Relaxed structures from a DFT study of interstitial N near the interface of SiO2 on Si3N4

They can include metastable forms and reference structures, such as a clean host or a free molecule. Learned potentials proposed many of the starting structures, and made any amorphous part.

A periodic cell (H11N82O75Si97, net moment 1 μB), relaxed in r2SCAN:
265
Lattice="11.3 0 0 0 11.3 0 0.0291 0.0511 25.4063" pbc="T T T"
O 6.298 10.137 0.124
Si 6.866 8.616 0.234
N 1.791 6.452 0.326
Si 3.213 9.726 0.292
O 10.501 10.584 0.329
O 9.004 5.887 0.38
N 10.72 7.859 0.433
Si 9.637 2.247 0.681
O 4.985 5.921 0.789
N 4.184 8.359 0.799
O 11.095 2.938 0.921
N 1.673 9.263 0.86
Si 1.161 2.003 1.062
Si 6.12 4.803 1.083
N 3.775 11.144 1.072
N 8.31 3.098 1.28
Si 3.481 3.822 1.325
Si 5.51 10.913 1.268
Si 10.013 6.614 1.414
N 6.269 1.04 1.607
O 2.56 2.534 1.682
N 5.091 3.513 1.725
N 9.265 0.868 1.828
N 6.625 7.962 1.82
Si 10.62 11.125 1.89
N 11.21 5.506 1.998
Si 1.532 6.128 1.953
Si 7.778 1.597 2.067
N 0.677 0.879 2.224
N 2.722 4.962 2.33
N 7.109 5.286 2.429
Si 5.028 8.415 2.361
Si 1.308 9.192 2.562
Si 5.523 2.156 2.72
Si 8.04 3.897 2.788
N 5.206 10.055 2.786
Si 7.397 6.931 2.949
N 9.153 7.116 2.897
H 10.274 9.045 2.936
N 10.985 9.765 2.855
Si 3.758 11.021 2.874
N 1.484 7.543 3.057
N 7.081 2.549 3.403
Si 10.983 4.625 3.454
H 3.631 6.881 3.468
N 2.385 10.185 3.502
N 4.311 1.266 3.628
N 0.88 3.435 3.743
N 9.49 3.86 3.727
N 4.404 7.491 3.682
Si 0.708 1.705 3.83
Si 2.387 4.249 3.846
H 9.721 1.879 4.083
N 10.46 1.294 4.44
Si 9.663 6.736 4.537
N 11.167 6.012 4.637
N 6.83 7.394 4.576
N 2.421 5.678 4.723
Si 1.35 6.932 4.71
N 1.962 1.152 4.898
N 3.442 3.535 4.989
Si 3.529 1.871 5.1
N 8.445 5.571 5.117
Si 1.895 10.725 5.087
H 7.408 2.469 5.195
Si 5.247 7.224 5.152
Si 9.027 4.029 5.442
N 0.329 10.425 5.664
Si 10.28 0.325 5.774
N 9.271 7.799 5.847
N 8.059 2.721 5.949
Si 7.791 6.863 5.922
Si 3.315 5.003 5.954
N 4.873 5.683 6.018
N 1.86 7.723 6.192
N 3.08 10.165 6.229
H 10.877 4.983 6.33
N 8.918 10.702 6.272
H 5.559 10.69 6.421
N 5.073 8.294 6.547
N 10.194 4.29 6.619
N 4.183 1.551 6.679
Si 3.362 8.545 6.781
Si 9.3 9.106 6.894
Si 4.288 11.15 6.968
N 10.743 0.877 7.3
N 2.282 5.199 7.362
Si 5.796 5.295 7.435
N 7.011 6.575 7.4
Si 0.368 10.666 7.369
Si 7.469 2.509 7.542
N 6.066 3.568 7.645
Si 1.828 6.825 7.727
N 7.707 9.184 7.754
Si 7.989 10.921 7.755
N 6.801 0.892 7.916
Si 6.338 8.16 7.852
N 10.767 9.318 7.948
N 1.639 0.236 8.145
Si 4.679 2.574 8.078
Si 10.258 3.814 8.218
N 0.593 3.181 8.254
N 3.166 7.725 8.312
Si 0.535 1.52 8.4
N 8.93 2.742 8.489
Si 1.958 4.09 8.615
N 4.221 10.871 8.699
N 3.27 3.118 8.867
N 4.903 5.576 8.85
N 0.586 6.991 8.93
Si 5.668 0.401 9.237
N 8.886 11.205 9.193
Si 0.245 8.645 9.301
Si 4.297 7.056 9.432
Si 2.601 11.003 9.441
N 5.626 8.178 9.463
Si 9.406 1.508 9.588
N 10.215 4.889 9.551
H 5.272 5.021 9.615
N 5.103 1.893 9.706
N 1.697 9.586 9.88
N 11.089 1.315 9.964
N 1.694 4.857 10.144
H 9.348 4.896 10.069
Si 0.233 5.772 10.174
N 6.478 10.685 10.3
Si 3.574 2.339 10.409
N 2.419 1.038 10.673
Si 8.06 11.23 10.682
Si 5.88 9.173 10.843
N 10.888 8.738 10.883
N 8.434 1.637 10.978
N 3.836 6.549 11.019
H 8.77 7.106 11.026
Si 2.911 5.072 11.324
Si 0.644 0.927 11.375
Si 1.149 9.28 11.475
N 3.684 3.541 11.686
N 11.143 6.296 11.797
Si 9.953 7.59 11.75
O 7.057 8.802 11.939
N 4.48 9.208 11.901
N 8.715 10.827 12.243
Si 3.743 7.688 12.308
N 0.904 10.748 12.278
N 2.016 8.084 12.421
Si 9.074 1.25 12.498
N 10.78 1.696 12.59
O 2.204 5.477 12.739
O 5.668 4.806 12.887
Si 1.116 6.663 12.896
Si 7.449 10.008 13.007
N 6.081 11.13 13.035
Si 4.551 3.64 13.218
N 9.62 8.195 13.317
Si 4.624 10.263 13.314
H 10.219 8.989 13.532
O 3.225 11.036 13.546
O 8.017 1.72 13.671
O 5.364 2.32 13.651
N 4.627 7.089 13.745
Si 1.64 10.799 13.817
Si 6.002 6.027 13.901
O 7.442 6.825 13.912
Si 6.486 1.214 13.969
Si 0.145 2.057 14.099
O 1.098 3.36 14.157
O 1.082 0.807 14.547
O 3.585 4.007 14.512
O 0.752 6.896 14.466
Si 8.428 7.995 14.527
O 1.154 9.507 14.662
N 7.62 9.514 14.652
N 4.916 9.569 14.881
O 10.293 2.219 15.204
Si 4.467 7.977 15.227
Si 2.209 3.658 15.318
O 6.153 5.221 15.313
Si 1.39 8.08 15.391
O 6.402 0.581 15.482
Si 6.327 10.232 15.626
O 2.944 7.813 15.698
O 9.11 7.781 15.977
O 2.451 2.304 16.175
O 1.526 4.712 16.396
O 5.469 7.402 16.387
Si 6.235 6 16.723
N 2.469 10.858 16.714
Si 10.376 1.983 16.796
O 10.364 5.731 16.892
O 0.724 8.105 16.861
O 0.245 0.928 17.162
Si 1.852 1.161 17.154
O 8.898 1.544 17.21
O 6.24 9.951 17.228
O 7.719 6.18 17.347
Si 9.219 6.799 17.258
Si 0.235 4.76 17.426
O 10.836 3.318 17.551
O 5.45 5.091 17.764
O 2.25 10.116 17.864
Si 1.183 8.925 18.184
O 4.789 2.741 18.395
O 2.358 1.598 18.626
Si 8.055 1.781 18.557
O 7.363 3.251 18.553
Si 5.908 10.754 18.602
O 4.453 0.135 18.728
O 6.92 0.683 18.691
Si 5.876 3.884 18.737
O 9.598 7.469 18.699
O 11.115 9.577 18.757
O 0.599 5.169 18.946
Si 3.897 1.602 19.108
O 1.939 8.001 19.265
Si 9.96 8.791 19.579
O 9.084 1.503 19.762
O 8.579 9.587 19.79
O 6.06 9.815 19.92
O 5.821 4.558 20.2
O 3.847 6.424 20.272
Si 0.734 4.868 20.537
Si 2.495 7.269 20.598
O 3.934 2.01 20.668
O 1.839 3.69 20.685
Si 7.375 9.813 20.868
Si 4.882 5.497 21.123
O 1.347 6.25 21.15
O 10.583 8.679 21.085
Si 8.966 0.95 21.277
O 10.633 4.429 21.281
Si 3.131 3.138 21.496
O 7.658 11.29 21.52
O 10.242 11.319 21.614
O 2.885 8.373 21.728
O 4.022 4.411 21.972
O 5.813 6.441 22.022
O 7.266 8.657 21.997
O 8.93 2.343 22.107
Si 10.844 9.915 22.139
O 1.13 10.216 22.33
Si 10.027 3.482 22.492
O 2.639 2.369 22.803
Si 6.82 7.358 22.884
Si 2.193 9.165 22.949
O 11.272 2.615 23.026
O 8.118 6.471 23.294
O 10.139 9.446 23.508
Si 1.406 2.875 23.684
O 9.338 4.297 23.716
O 1.454 4.557 23.741
O 1.265 8.123 23.781
O 3.671 6.516 23.988
O 3.221 9.803 24.042
N 6.108 7.768 24.387
Si 8.339 5.342 24.45
Si 2.532 5.471 24.564
H 9.534 1.796 24.725
O 1.519 1.827 24.918
O 6.915 4.762 25.02
Si 4.693 7.154 25.12
Si 9.96 9.261 25.096
O 3.359 4.216 25.179
Si 1.073 7.976 25.374
O 8.44 8.875 25.351

A periodic cell (H11N82O75Si97, charge -2, net moment 1 μB), relaxed in r2SCAN:
265
Lattice="11.3 0 0 0 11.3 0 0.0291 0.0511 25.4063" pbc="T T T"
O 6.291 10.128 0.121
Si 6.858 8.605 0.231
N 1.787 6.448 0.333
Si 3.202 9.72 0.288
O 10.493 10.574 0.329
O 8.995 5.884 0.367
N 10.715 7.85 0.433
Si 9.632 2.24 0.678
O 4.977 5.915 0.799
N 4.174 8.355 0.801
O 11.089 2.929 0.913
N 1.665 9.257 0.862
Si 1.157 1.995 1.05
Si 6.114 4.797 1.088
N 3.771 11.137 1.069
N 8.309 3.094 1.283
Si 3.474 3.817 1.323
Si 5.504 10.905 1.266
Si 10.005 6.604 1.408
N 6.266 1.033 1.602
O 2.555 2.524 1.671
N 5.084 3.505 1.724
N 9.257 0.86 1.821
N 6.617 7.953 1.817
Si 10.615 11.119 1.89
N 11.201 5.496 1.995
Si 1.524 6.121 1.957
Si 7.774 1.593 2.067
N 0.674 0.871 2.213
N 2.712 4.952 2.328
N 7.107 5.279 2.427
Si 5.022 8.408 2.363
Si 1.304 9.185 2.566
Si 5.517 2.148 2.719
Si 8.04 3.891 2.796
N 5.203 10.049 2.782
Si 7.394 6.925 2.949
N 9.149 7.115 2.884
H 10.269 9.04 2.941
N 10.98 9.758 2.851
Si 3.753 11.015 2.876
N 1.48 7.536 3.058
N 7.075 2.543 3.399
Si 10.98 4.618 3.458
H 3.623 6.878 3.473
N 2.381 10.179 3.499
N 4.309 1.259 3.623
N 0.876 3.425 3.738
N 9.49 3.851 3.732
N 4.402 7.484 3.679
Si 0.707 1.693 3.829
Si 2.383 4.24 3.85
H 9.73 1.893 4.108
N 10.459 1.275 4.428
Si 9.664 6.738 4.528
N 11.166 6.008 4.627
N 6.828 7.399 4.564
N 2.421 5.67 4.72
Si 1.354 6.926 4.72
N 1.966 1.143 4.885
N 3.444 3.528 4.98
Si 3.529 1.864 5.106
N 8.437 5.576 5.085
Si 1.895 10.717 5.097
H 7.419 2.468 5.197
Si 5.248 7.22 5.154
Si 9.024 4.044 5.456
N 0.331 10.417 5.662
Si 10.287 0.317 5.779
N 9.275 7.798 5.833
N 8.069 2.725 5.946
Si 7.794 6.868 5.909
Si 3.319 4.998 5.957
N 4.881 5.673 6.001
N 1.867 7.716 6.189
N 3.088 10.156 6.218
N 8.925 10.691 6.267
H 10.834 5.05 6.371
H 5.557 10.696 6.393
N 5.082 8.292 6.535
N 4.184 1.546 6.671
N 10.158 4.349 6.65
Si 3.37 8.54 6.787
Si 9.318 9.099 6.902
Si 4.292 11.143 6.969
N 10.749 0.878 7.291
N 2.296 5.192 7.356
Si 5.805 5.282 7.425
N 7.016 6.566 7.378
Si 0.365 10.661 7.382
Si 7.475 2.501 7.543
N 6.07 3.557 7.625
Si 1.838 6.813 7.735
N 7.718 9.172 7.744
Si 6.35 8.151 7.848
Si 8.001 10.916 7.761
N 6.807 0.885 7.898
N 10.778 9.297 7.94
N 1.635 0.231 8.14
Si 4.68 2.569 8.085
N 0.601 3.19 8.206
Si 10.264 3.821 8.239
N 3.188 7.703 8.299
Si 0.534 1.525 8.415
N 8.93 2.748 8.482
Si 1.962 4.085 8.621
N 4.226 10.853 8.682
N 4.918 5.564 8.835
N 3.281 3.125 8.863
N 0.592 6.965 8.915
Si 5.667 0.386 9.23
N 8.899 11.206 9.188
Si 0.269 8.627 9.316
Si 4.311 7.037 9.435
N 5.648 8.151 9.445
Si 2.583 10.989 9.456
Si 9.406 1.518 9.595
N 10.217 4.893 9.575
H 5.249 4.981 9.595
N 5.108 1.883 9.692
N 1.711 9.545 9.862
N 11.077 1.381 9.955
N 1.699 4.85 10.148
H 9.412 4.777 10.173
Si 0.245 5.774 10.202
N 6.494 10.663 10.268
Si 3.562 2.311 10.41
N 2.431 1.022 10.629
Si 8.067 11.227 10.683
Si 5.917 9.147 10.825
N 10.878 8.689 10.859
N 8.397 1.636 10.958
N 3.848 6.525 11.007
H 8.779 7.035 11.057
Si 2.908 5.059 11.345
Si 0.558 0.88 11.418
Si 1.117 9.362 11.509
N 3.653 3.515 11.691
N 11.167 6.285 11.83
Si 9.961 7.568 11.752
O 7.112 8.792 11.903
N 4.525 9.165 11.86
N 0.729 10.767 12.212
N 8.727 10.847 12.239
Si 3.729 7.684 12.286
N 2.029 8.104 12.39
Si 9.058 1.285 12.494
N 10.709 1.8 12.556
O 2.226 5.508 12.757
O 5.611 4.753 12.905
Si 1.144 6.713 12.923
Si 7.489 9.989 12.996
N 6.12 11.098 13.004
Si 4.657 10.244 13.243
Si 4.484 3.587 13.253
N 9.601 8.194 13.31
O 3.299 11.081 13.352
H 10.191 9.003 13.506
O 7.977 1.748 13.648
O 5.322 2.266 13.632
N 4.618 7.063 13.726
Si 6.47 1.191 13.946
Si 5.979 5.988 13.888
O 7.427 6.783 13.89
Si 0.137 2.116 14.05
O 0.988 3.49 14.184
O 1.179 0.943 14.298
O 3.518 3.904 14.545
O 0.781 7.031 14.482
Si 8.409 7.96 14.515
N 7.6 9.477 14.642
Si 2.201 11.057 14.569
N 4.894 9.54 14.825
O 1.459 9.615 14.782
O 10.297 2.131 15.186
Si 4.475 7.944 15.209
O 6.145 5.18 15.301
Si 2.111 3.623 15.385
O 6.407 0.551 15.456
Si 1.472 8.151 15.464
Si 6.292 10.211 15.598
O 2.999 7.728 15.787
N 2.992 0.186 16.019
O 9.072 7.729 15.975
O 2.137 2.357 16.331
O 5.529 7.391 16.343
O 1.516 4.817 16.395
Si 6.233 5.967 16.703
Si 10.461 1.894 16.77
O 10.328 5.676 16.896
O 0.756 8.206 16.909
O 0.235 0.756 17.1
Si 1.897 0.772 17.213
O 8.949 1.534 17.212
O 6.192 9.929 17.204
Si 9.199 6.749 17.256
Si 0.233 4.721 17.404
O 7.704 6.119 17.357
O 10.893 3.253 17.523
O 5.43 5.071 17.744
O 1.97 10.441 17.906
Si 1.149 9.14 18.205
O 4.788 2.714 18.379
Si 8.072 1.756 18.523
O 2.353 1.528 18.62
O 7.349 3.219 18.551
Si 5.899 10.737 18.582
O 6.96 0.628 18.656
Si 5.861 3.86 18.713
O 9.549 7.411 18.713
O 4.471 0.121 18.791
O 10.997 9.584 18.795
O 0.543 5.158 18.939
Si 3.867 1.585 19.083
O 1.927 8.148 19.27
Si 9.911 8.731 19.59
O 9.068 1.5 19.77
O 8.537 9.529 19.824
O 6.041 9.787 19.907
O 5.795 4.568 20.172
O 3.826 6.466 20.223
Si 0.707 4.891 20.515
Si 2.471 7.327 20.537
O 3.923 2.047 20.645
O 1.792 3.701 20.699
Si 7.335 9.803 20.868
Si 4.848 5.52 21.07
O 1.335 6.285 21.097
O 10.535 8.622 21.109
Si 8.944 0.934 21.268
O 10.613 4.453 21.298
Si 3.11 3.158 21.464
O 7.627 11.284 21.518
O 10.207 11.288 21.623
O 2.891 8.36 21.738
O 3.981 4.451 21.936
O 5.78 6.447 22.001
O 7.221 8.67 22.028
O 8.926 2.324 22.116
Si 10.813 9.879 22.123
O 1.099 10.186 22.322
Si 10.015 3.478 22.481
O 2.645 2.396 22.794
Si 6.787 7.349 22.874
Si 2.178 9.151 22.938
O 11.264 2.618 23.024
O 8.085 6.454 23.283
O 10.126 9.427 23.514
Si 1.402 2.88 23.668
O 9.319 4.284 23.716
O 1.438 4.562 23.752
O 1.26 8.109 23.786
O 3.665 6.512 23.996
O 3.199 9.8 24.041
Si 8.323 5.333 24.441
N 6.097 7.752 24.393
Si 2.524 5.469 24.565
H 9.523 1.791 24.722
O 1.516 1.83 24.904
O 6.903 4.752 25.023
Si 4.683 7.146 25.128
Si 9.953 9.251 25.097
O 3.356 4.215 25.178
Si 1.067 7.97 25.376
O 8.434 8.866 25.363

A periodic cell (H11N82O75Si97, charge +2, net moment 1 μB), relaxed in r2SCAN:
265
Lattice="11.3 0 0 0 11.3 0 0.0291 0.0511 25.4063" pbc="T T T"
O 6.348 10.123 0.11
Si 6.919 8.604 0.229
N 1.849 6.466 0.315
Si 3.262 9.728 0.286
O 10.55 10.575 0.335
O 9.002 5.937 0.385
N 10.772 7.859 0.423
Si 9.702 2.239 0.682
O 5.02 5.917 0.802
N 4.231 8.361 0.796
O 11.156 2.933 0.926
N 1.723 9.264 0.861
Si 1.221 1.997 1.05
Si 6.16 4.8 1.088
N 3.831 11.142 1.067
N 8.365 3.084 1.265
Si 3.533 3.819 1.303
Si 5.567 10.904 1.253
Si 10.061 6.615 1.399
N 6.328 1.031 1.589
O 2.619 2.528 1.671
N 5.138 3.505 1.718
N 6.68 7.951 1.818
N 9.335 0.867 1.856
Si 1.584 6.124 1.934
Si 10.681 11.112 1.891
N 11.262 5.499 1.969
Si 7.835 1.583 2.054
N 0.737 0.871 2.221
N 2.776 4.961 2.316
Si 5.083 8.408 2.349
N 7.16 5.27 2.431
Si 1.365 9.178 2.56
Si 5.58 2.147 2.699
Si 8.098 3.88 2.772
N 5.265 10.046 2.777
Si 7.458 6.915 2.932
N 9.213 7.095 2.9
H 10.336 9.041 2.95
N 11.049 9.762 2.877
Si 3.819 11.008 2.856
N 1.54 7.528 3.059
N 7.136 2.536 3.392
Si 11.05 4.594 3.41
H 3.706 6.848 3.439
N 2.451 10.167 3.499
N 4.372 1.248 3.609
N 0.951 3.414 3.724
N 9.564 3.828 3.693
N 4.461 7.476 3.67
Si 0.778 1.689 3.82
Si 2.453 4.23 3.821
H 9.767 1.705 4.057
N 10.562 1.28 4.505
Si 9.736 6.69 4.522
N 11.235 5.964 4.619
N 6.902 7.341 4.577
N 2.475 5.641 4.73
Si 1.406 6.893 4.696
N 2.031 1.132 4.897
N 3.521 3.512 4.958
Si 3.595 1.853 5.062
H 7.523 2.425 5.121
N 8.543 5.512 5.138
Si 5.309 7.197 5.127
Si 1.973 10.705 5.075
Si 9.14 3.968 5.409
N 0.447 10.412 5.739
Si 10.416 0.3 5.832
N 9.35 7.75 5.844
N 8.162 2.662 5.9
Si 3.374 4.952 5.94
Si 7.868 6.803 5.908
N 4.906 5.68 6.024
H 5.63 10.71 6.125
N 1.919 7.652 6.206
H 11.024 4.853 6.305
N 3.111 10.121 6.255
N 9.052 10.667 6.288
N 5.135 8.283 6.519
N 10.327 4.174 6.595
N 4.241 1.515 6.651
Si 3.416 8.487 6.772
Si 4.411 11.096 6.828
Si 9.409 9.057 6.876
N 10.871 0.817 7.396
N 2.368 5.078 7.396
Si 5.85 5.253 7.4
N 7.071 6.523 7.382
Si 0.524 10.637 7.445
Si 7.517 2.465 7.452
N 6.109 3.527 7.534
Si 1.903 6.726 7.717
N 7.793 9.137 7.736
Si 8.091 10.861 7.72
N 6.904 0.819 7.802
Si 6.412 8.114 7.783
Si 4.73 2.54 8.024
N 10.868 9.285 7.957
Si 10.316 3.765 8.213
N 3.24 7.632 8.3
N 1.739 0.223 8.397
N 0.63 3.113 8.394
Si 0.59 1.461 8.544
N 8.946 2.721 8.473
N 4.403 10.772 8.542
Si 2.037 3.987 8.678
N 4.965 5.465 8.859
N 0.652 6.921 8.924
N 3.298 2.917 8.963
Si 5.78 0.375 9.1
N 8.912 11.176 9.23
Si 0.329 8.565 9.269
Si 4.366 6.963 9.408
N 5.705 8.067 9.382
Si 2.886 10.813 9.46
Si 9.334 1.517 9.601
N 5.357 1.915 9.59
N 10.262 4.836 9.556
H 5.421 4.956 9.611
H 9.341 5.075 9.896
N 1.818 9.47 9.887
N 11.035 1.316 10.109
N 1.756 4.826 10.167
Si 0.284 5.723 10.169
N 6.464 10.638 10.246
Si 3.893 2.223 10.456
Si 5.831 9.12 10.679
Si 8.011 11.171 10.673
N 10.911 8.717 10.844
N 3.406 0.539 10.908
N 8.32 1.589 10.97
N 3.894 6.541 11.038
H 8.785 7.102 11
Si 2.97 5.044 11.328
Si 1.157 9.233 11.425
N 4.31 9.273 11.543
Si 11.225 0.717 11.622
N 3.691 3.464 11.711
Si 9.971 7.574 11.73
N 11.175 6.286 11.795
O 6.81 8.741 11.953
Si 3.72 7.787 12.232
N 0.793 10.73 12.242
Si 4.133 10.871 12.213
N 8.391 10.821 12.339
N 2.004 8.089 12.442
Si 8.674 1.246 12.577
N 10.361 1.563 12.806
O 2.262 5.465 12.756
Si 1.138 6.628 12.911
O 5.407 4.833 13.04
Si 7.041 9.991 12.985
N 5.694 11.137 12.994
Si 4.318 3.633 13.35
N 9.555 8.226 13.275
H 10.151 9.01 13.52
O 3.071 10.889 13.472
O 7.627 1.798 13.669
N 4.673 7.333 13.745
O 5.037 2.268 13.791
O 7.424 6.781 13.8
Si 1.493 10.727 13.818
Si 5.946 6.087 13.908
Si 6.155 1.17 13.991
O 0.931 3.113 14.233
Si 11.174 1.902 14.261
O 0.713 6.844 14.477
Si 8.338 7.983 14.45
O 0.765 0.594 14.612
N 7.295 9.42 14.622
O 3.335 3.883 14.652
O 1.148 9.423 14.667
O 10.034 2.137 15.34
O 6.1 5.344 15.34
Si 4.354 7.88 15.322
Si 1.29 8.017 15.448
O 6.297 0.545 15.495
Si 2.013 3.343 15.457
N 4.646 9.709 15.562
N 3.796 10.519 15.736
O 2.851 7.694 15.753
Si 6.432 10.276 15.843
O 8.995 7.845 15.919
O 2.253 1.911 16.231
O 1.302 4.387 16.503
O 5.433 7.473 16.451
O 10.328 5.832 16.842
Si 6.214 6.051 16.784
Si 10.089 1.982 16.947
O 0.675 8.224 16.91
Si 9.185 6.897 17.242
O 8.633 1.435 17.314
Si 1.602 0.915 17.402
O 11.298 1.013 17.36
O 7.689 6.257 17.382
O 6.423 10.062 17.431
Si 11.304 4.7 17.472
O 1.854 10.58 17.466
O 10.359 3.402 17.626
O 5.372 5.127 17.743
Si 1.126 9.256 18.119
O 4.678 2.761 18.311
O 7.256 3.318 18.58
O 9.575 7.615 18.641
O 4.357 0.123 18.721
O 2.256 1.559 18.727
Si 7.916 1.844 18.703
Si 5.75 3.91 18.734
O 11.026 9.762 18.746
Si 5.857 10.823 18.801
O 0.432 5.146 18.941
O 6.728 0.834 18.998
Si 3.825 1.631 19.108
O 2.036 8.396 19.169
Si 9.919 8.914 19.577
O 9.025 1.58 19.828
O 8.515 9.663 19.819
O 6.002 9.873 20.092
O 5.686 4.616 20.169
O 3.821 6.58 20.179
Si 0.703 4.982 20.533
Si 2.486 7.478 20.47
O 3.938 2.138 20.63
O 1.83 3.822 20.664
O 1.306 6.447 20.937
Si 7.378 9.868 20.978
Si 4.811 5.633 21.081
O 10.588 8.771 21.053
Si 8.97 1.018 21.354
O 10.652 4.543 21.356
Si 3.119 3.256 21.474
O 10.257 0.086 21.629
O 7.679 11.339 21.625
O 2.892 8.477 21.685
O 5.799 6.546 21.948
O 3.951 4.567 21.955
O 7.333 8.684 22.064
Si 10.86 9.977 22.147
O 8.951 2.419 22.159
O 1.142 10.275 22.349
Si 10.07 3.543 22.538
O 2.667 2.435 22.761
Si 6.839 7.356 22.882
Si 2.215 9.219 22.947
O 11.314 2.642 23.012
O 8.11 6.415 23.253
O 10.163 9.467 23.502
Si 1.444 2.905 23.677
O 1.485 4.59 23.731
O 9.416 4.32 23.798
O 1.308 8.149 23.768
O 3.722 6.528 23.981
O 3.259 9.828 24.039
N 6.155 7.747 24.396
Si 8.361 5.349 24.464
Si 2.581 5.483 24.551
H 9.611 1.763 24.734
O 1.575 1.845 24.898
O 6.945 4.751 25.027
Si 4.735 7.149 25.127
Si 10.004 9.26 25.091
O 3.399 4.217 25.16
O 8.49 8.866 25.349
Si 1.123 7.985 25.362
